First-principles data

am-SiO2 with a surface F concentration of 4.1 at./nm², C atom (in C3H6O; bonded to O and 2 C, and to O of the surface) of reacted acetone (inserted into a surface Si-O bond), 0.69 nm⁻² coverage | PBEsol ΔSCF on r2SCAN+rVV10 geometries (remark: not checked against measurements; one small patch, and a learned potential made the glass; the surface is metastable, as it has a lower form; other products may be lower) | core-level C 1s binding-energy shift (relative to C bonded to O and 2 C in gaseous acetone) 0.71 eV